DFT results

r²SCAN run on 4H-silicon carbide, pair made of a P substitutional on C and the F interstitial, 4H polytype, 0 charge state, C site with 4 Si neighbors at 1.88–1.90 Å finished: Bader partial charge q on one carbon atom lying 3.4 Å from the defect center = -2.69 e, average partial charge from Bader analysis of 2 carbon atoms 3.9 Å away from the defect center = -2.73 e, Bader partial charge q on one silicon atom lying 4.3 Å from the defect center = 2.76 e, Bader partial charge q on one silicon atom lying 4.4 Å from the defect center = 2.76 e, Bader partial charge q on one carbon atom lying 4.5 Å from the defect center = -2.73 e, Bader partial charge q on one silicon atom lying 4.7 Å from the defect center = 2.75 e
r2SCAN on r2SCAN+rVV10 geometries run on clean Ru(0001), C atom (in C8H10ORu; bonded to 2 H, C and Ru) of reacted RuCpEt(CO)2 (split into C8H10ORu (on Ru) and CO (on Ru)), at a coverage of 0.99/nm² (remark: other products may be lower) finished: net Bader charge of the carbon atom in the ground state = -0.14 e, QTAIM charge of C in the presence of the core hole, including the hole's charge = -1.03 e, adsorbate Bader electron gain in the core-hole state (overstates charge transfer) = 0.73
r2SCAN on r2SCAN+rVV10 geometries run on amorphous Al2O3 with 7.2 OH per nm², C atom (in C6H19AlN3; bonded to 3 H and N; C-N 1.45 Å; one of 4 alike) of reacted Al(NMe2)3 (turned into C6H19AlN3 (with H from the slab, on Al and O)), coverage 0.90 per nm² (remark: one small patch, and a learned potential made the glass; the surface is metastable, as it has a lower form; other products may be lower) finished: net Bader charge of the carbon atom in the ground state = 0.42 e, QTAIM charge of C in the presence of the core hole, including the hole's charge = -0.76 e, adsorbate Bader electron gain in the core-hole state (overstates charge transfer) = 0.09, max–min spread in initial-state C 1s chemical shifts among like atoms = 0.36 eV
r2SCAN on r2SCAN+rVV10 geometries run on OH-terminated amorphous HfO2 (6.7 OH nm⁻²), C atom (bonded to H and 2 C; one of 5 alike) of intact adsorbed PhSH, at a coverage of 0.84/nm² (remark: one small patch, and a learned potential made the glass) finished: net Bader charge of the carbon atom in the ground state = 0.15 e, QTAIM charge of C in the presence of the core hole, including the hole's charge = -1.22 e, adsorbate Bader electron gain in the core-hole state (overstates charge transfer) = 0.12, max–min spread in initial-state C 1s chemical shifts among like atoms = 0.22 eV
r2SCAN on r2SCAN+rVV10 geometries run on bare W(110), C atom (bonded to O and Ru, and to 3 W of the surface; one of 3 alike) of intact adsorbed tricarbonyl(2,3-dimethylbutadiene)ruthenium, coverage 0.88 per nm² (remark: at best metastable, as a reacted form is lower) finished: net Bader charge of the carbon atom in the ground state = -0.21 e, QTAIM charge of C in the presence of the core hole, including the hole's charge = -0.72 e, adsorbate Bader electron gain in the core-hole state (overstates charge transfer) = 1.02, max–min spread in initial-state C 1s chemical shifts among like atoms = 0.09 eV
r2SCAN on r2SCAN+rVV10 geometries run on Si(100)-(2×1):H with H–Si–Si–H dimers, C atom (in C5H6F3O2; bonded to 2 C and O) of reacted trifluoroacetylacetone (enol) (turned into C5H6F3O2 (with H from the slab, on Si)), at a coverage of 0.85/nm² (remark: other products may be lower) finished: net Bader charge of the carbon atom in the ground state = 0.64 e, QTAIM charge of C in the presence of the core hole, including the hole's charge = -0.59 e, adsorbate Bader electron gain in the core-hole state (overstates charge transfer) = 0.11
r2SCAN on r2SCAN+rVV10 geometries run on OH-terminated amorphous SiO2 (4.1 OH nm⁻²), C atom (in C6H6N; bonded to H and 2 C; one of 5 alike) of the adsorbed product of the step OH* + aniline → NHPh* + H2O, at a coverage of 0.69/nm² (remark: one small patch, and a learned potential made the glass; the surface is metastable, as it has a lower form; the product may have lower forms) finished: net Bader charge of the carbon atom in the ground state = -0.05 e, QTAIM charge of C in the presence of the core hole, including the hole's charge = -1.24 e, adsorbate Bader electron gain in the core-hole state (overstates charge transfer) = 0.08, max–min spread in initial-state C 1s chemical shifts among like atoms = 0.34 eV
r2SCAN on r2SCAN+rVV10 geometries run on β-Si3N4 (0001) with surface densities of 6.0 nm⁻² for NH2 and 6.0 nm⁻² for NH, C atom (bonded to 3 H and C; one of 2 alike) of intact adsorbed AlMe2(OiPr), at a coverage of 0.67/nm² finished: net Bader charge of the carbon atom in the ground state = 0.02 e, QTAIM charge of C in the presence of the core hole, including the hole's charge = -1.11 e, adsorbate Bader electron gain in the core-hole state (overstates charge transfer) = 0.07
r2SCAN on r2SCAN+rVV10 geometries run on clean Mo(110), C atom (bonded to 3 H and N; one of 3 alike) of intact adsorbed NMe3, at a coverage of 0.89/nm² finished: net Bader charge of the carbon atom in the ground state = 0.28 e, QTAIM charge of C in the presence of the core hole, including the hole's charge = -0.81 e, adsorbate Bader electron gain in the core-hole state (overstates charge transfer) = 0.40, max–min spread in initial-state C 1s chemical shifts among like atoms = 0.09 eV
r2SCAN on r2SCAN+rVV10 geometries run on gaseous butylphosphonic acid (BuPO3H2), C atom (bonded to 2 H and 2 C; C-C 1.52 to 1.53 Å), isolated gas-phase molecule finished: net Bader charge of the carbon atom in the ground state = 0.06 e, QTAIM charge of C in the presence of the core hole, including the hole's charge = -1.05 e
r2SCAN on r2SCAN+rVV10 geometries run on bare NiSi(010), in the setting Pnma, whose b is the shortest axis, C atom (bonded to 3 H and Zn, and to Ni of the surface) of intact adsorbed ZnMe2, coverage 0.89 per nm² (remark: the thin slab distorts; the surface is metastable, as it has a lower form; at best metastable, as a reacted form is lower) finished: net Bader charge of the carbon atom in the ground state = -0.49 e, QTAIM charge of C in the presence of the core hole, including the hole's charge = -1.24 e, adsorbate Bader electron gain in the core-hole state (overstates charge transfer) = 0.55
r2SCAN on r2SCAN+rVV10 geometries run on bare Ir(111), C atom (in C10H8Ru; bonded to H, 2 C and Ru; C-C 1.42 to 1.43 Å, C-Ru 2.18 Å; one of 4 alike) of reacted RuCp2 (split into C10H8Ru (on Ir) and 2 × H (on Ir)), coverage 0.98 per nm² (remark: other products may be lower; a charge-transfer final state, so the main line may lie higher) finished: QTAIM charge of C in the presence of the core hole, including the hole's charge = -1.21 e, adsorbate Bader electron gain in the core-hole state (overstates charge transfer) = 0.77
r2SCAN on r2SCAN+rVV10 geometries run on clean (100) surface of TiN, C atom (in C2H6N; bonded to 3 H and N; one of 2 alike) of the adsorbed product of the step SiMe3(NMe2) → SiMe3* + NMe2*, at a coverage of 0.86/nm² (remark: the product may have lower forms) finished: net Bader charge of the carbon atom in the ground state = 0.39 e